With rev-vdW-DF2, we obtain for PdICl in P2$_1$2$_1$2 an average volume per atom of 29 Å³ per atom.